Calculated properties

Calculations on C6H12Se2 [P-1] (at a pressure of 2 GPa) with rVV10 yield a calculated band gap of 1.49 eV. Calculations on Ga3B3As4Sb2 [P3m1] with r2SCAN+D3(BJ) (remark: doubtful: the gap is so narrow that the bands may be crossed or inverted) yield a calculated band gap of 0.09 eV.